First-principles data

r2SCAN+rVV10 with HSE06 band edges run on monolayer phosphorene on IrTe2 (remark: this method failed a lab check: a barrier's change between two contacts, against spectra) finished: electron Schottky barrier = 1.07 eV, hole Schottky barrier = 0.448 eV
DFT-HSE06 run on orthorhombic MgB2O4 (space group #60) finished: computed bandgap energy = 7.04 eV
r2SCAN+rVV10 with HSE06 band edges run on NbPd3 (001) on top of Al5C3N (0001) (remark: this method failed a lab check: a barrier's change between two metals on one substrate) finished: electron Schottky barrier = 0.619 eV, hole Schottky barrier = 1.68 eV
r2SCAN with HSE06 band edges run on film of Hf3Sc on a-SiO2 (remark: a learned potential made the glass; doubtful) finished: hole Schottky barrier = 5.74 eV
r2SCAN+rVV10 with HSE06 band edges run on Pnma LaLuO3(100) on R32 Ga7Te10(01-12) finished: valence band offset Ev(LaLuO3) − Ev(Ga7Te10) = -1.59 eV, conduction band offset Ec(LaLuO3) − Ec(Ga7Te10) = 3.48 eV
r2SCAN+rVV10 run on NiMnSb (111)/InN (0001)A stack finished: d_min (film–substrate) = 1.92 angstrom, interfacial dipole = 0.878 eV
r2SCAN+rVV10 with HSE06 band edges run on cubic ZnS (100)/MgSe (100) heterointerface finished: valence band offset Ev(ZnS) − Ev(MgSe) = -0.184 eV, conduction band offset Ec(ZnS) − Ec(MgSe) = 0.683 eV
r2SCAN+rVV10 run on In (101)/Ti2O3 (0001) stack finished: W_sep = 1.47 J m-2, d_min (film–substrate) = 2.79 angstrom, work function difference (In minus Ti2O3) = 0.489 eV
r2SCAN+rVV10 with HSE06 band edges run on Mn2Au (001) on top of Ca3PN (100) (remark: this method failed a lab check: a barrier's change between two metals on one substrate) finished: electron Schottky barrier = 1.04 eV, hole Schottky barrier = 0.575 eV
r2SCAN+rVV10 with HSE06 band edges run on Fm-3m Ca(100) on Cmc21 Ca3Ti2O7(100) (remark: this method failed a lab check: a barrier's change between two metals on one substrate) finished: electron Schottky barrier = 0.240 eV, hole Schottky barrier = 3.79 eV
r2SCAN+rVV10 run on YNbO4 (010)/CaMg2As2 (0001) stack finished: W_sep = 0.735 J m-2, d_min (film–substrate) = 2.02 angstrom, interfacial dipole = -0.257 eV
r2SCAN+rVV10 with HSE06 band edges run on Td-MoTe2/1L-phosphorene (remark: this method failed a lab check: a barrier's change between two contacts, against spectra) finished: electron Schottky barrier = 0.922 eV, hole Schottky barrier = 0.595 eV
r2SCAN+rVV10 with HSE06 band edges run on Cu (110) on top of BaTe (100), fit 2 (remark: this method failed a lab check: a barrier's change between two metals on one substrate) finished: electron Schottky barrier = 0.224 eV, hole Schottky barrier = 1.82 eV
HSE06+SOC run on MgS0.625Te0.375/Zn0.625Cd0.375Se0.0625Te0.9375 interface grown on ZnTe(001) finished: conduction band offset Ec(Zn0.625Cd0.375Se0.0625Te0.9375) − Ec(MgS0.625Te0.375) = -0.386 eV, valence band offset Ev(MgS0.625Te0.375) − Ev(Zn0.625Cd0.375Se0.0625Te0.9375) = -0.934 eV, computed band gap Eg of MgS0.625Te0.375 = 2.88 eV, computed band gap Eg of Zn0.625Cd0.375Se0.0625Te0.9375 = 1.56 eV
r2SCAN+rVV10 with HSE06 band edges run on BaSe3 (001)/La2Zr2O7 (110) heterointerface finished: valence band offset Ev(BaSe3) − Ev(La2Zr2O7) = 1.26 eV, conduction band offset Ec(BaSe3) − Ec(La2Zr2O7) = -2.43 eV
r2SCAN+rVV10 run on Au (110)/Pb2ZrTiO6 (100) [perovskite (110)] stack, fit 2 finished: d_min (film–substrate) = 2.14 angstrom